Simulation summary

## KAs4O6I (0001) surface [P6/mmm, hexagonal]
HSE06, with the vacuum from r²SCAN+rVV10 results
HSE06 ionization potential of the most stable surface: 6.52 eV
EA (HSE06): 2.88 eV